MgSnBr6 in R-3 by PBEsol (remark: doubtful) => direction-averaged optical dielectric constant 5.280, orientationally averaged refractive index in the long-wavelength limit 2.298
NaAg3HfS4 in P-43m by MVS => mh* (harmonic average over directions) 0.823 m₀
Pt3Pd3Ge2Si in Amm2 by OFR2 => N(E) within ~0.2 eV of EF 0.259 states/eV per atom
2H-VSe2 in P63/mmc by r2SCAN+D3(BJ) => largest on-site spin moment 1.102 Bohr magnetons
MgZnSn2O6 in R3 by BEEF-vdW => electron band mass 0.23 m₀
ScIn2N3 in P-3m1, -1.5% (0001) biaxial strain, out-of-plane dimension fixed by QSGW => computed band gap Eg 2.60 eV
LuHgOS in Cmme by LDA (VWN) => N(E) within ~0.2 eV of EF 0.667 states/eV per atom
BaBiPO6 in P312 by AM05 => computed minimum direct band gap 1.662 eV
Cd2Zn3S2Te3 in R3m, pressurized to 1 GPa by HSE06 => cell volume per atom 27.0 Å3/atom
Zn3PdAg in C2/c by BLYP (remark: doubtful: it includes the strain energy of another functional's geometry) => heat of formation -0.13 eV/atom
Co2Ni2AsP in Imma by WC (remark: doubtful: the average over energy may be far from the value at the Fermi level itself, and can even change the other way) => N(E) within ~0.4 eV of EF 0.454 states/eV per atom
Rh6CuNiAl4 in I4/mmm, ε_biax = -2.25% in the (100) plane by HSE06 => N(E) within ~0.4 eV of EF 0.274 states/eV per atom, spin polarization near the Fermi level -7.02 %, largest on-site spin moment 1.360 Bohr magnetons, strain energy per atom 17.38 meV/atom, average in-plane stress (tensile positive) -10.09 GPa
Ca3Zn3BiSb2H3 in R3 by PBEsol => electron band mass 0.23 m₀
ZrSSe in R-3m, keeping the PtSSe lattice by HSE06+D3(BJ) => computed band gap Eg 0.00 eV; vs experiment: ZrSSe (P-3m1): band gap 1.46 eV (single crystal, n-type, approximate)
Zn4Se3Te in Cm by Stillinger-Weber (force field) => Debye characteristic temperature from elastic data 286.1 K
KLuSe2 in P-3m1, +2% (10-10) biaxial strain, out-of-plane dimension fixed by RS-DDH => computed minimum direct band gap 3.711 eV
Al2BAs3 in P3m1, +1% biaxial strain in the (0001) plane by MACE-MPA-0 (machine-learned potential) => cell volume per atom 20.8 Å3/atom
VPbO2 in R-3m, +3% uniaxial strain along [1-100], other dimensions held by LDA => N(E) within ~0.2 eV of EF 0.973 states/eV per atom, ⟨vF⟩ 2.135 10⁵ m/s, spin polarization near the Fermi level 90.70 %, largest on-site spin moment 1.682 Bohr magnetons
CsLiMgO2 in C2/m by HSE06 (remark: without LO-TO splitting) => highest Γ-point phonon frequency 574 cm⁻¹
BaBiAs in P21/m by PBEsol => computed band gap Eg 0.00 eV
Cu2Al2STe3 in C2 by r2SCAN => mh* (harmonic average over directions) 0.358 m₀
Sc2Y in I4/mmm by PET-OMAD-S (machine-learned potential) => stiffness matrix element C44 30.31 GPa, VRH Poisson's ratio 0.277, polycrystalline longitudinal sound velocity 4.446 km/s, polycrystalline transverse sound velocity 2.469 km/s, Debye characteristic temperature from elastic data 276.9 K
InB3N4 in Pm by MGGAC => mh* (harmonic average over directions) 0.437 m₀
Fr2Na3I2Cl3 in Cm by optB86b-vdW (remark: doubtful: it includes the strain energy of another functional's geometry) => heat of formation -1.84 eV/atom